First-principles data

We ran PBEsol on Ta2RuNi (P4/mmm) and found that its density of states within about 0.2 eV of the Fermi energy is 0.833 states/eV per atom, its average vF is 4.946 10⁵ m/s, its polycrystalline shear modulus in the Voigt-Reuss-Hill approximation is 69.06 GPa, its Hill-averaged Young's modulus is 189.6 GPa, its elastic stiffness coefficient c11 is 288.0 GPa and its elastic stiffness coefficient c12 is 227.5 GPa. When In2Al2NAs3 (Amm2) is calculated with HSE06, the density of states within about 0.2 eV of the Fermi energy is 0.057 states/eV per atom.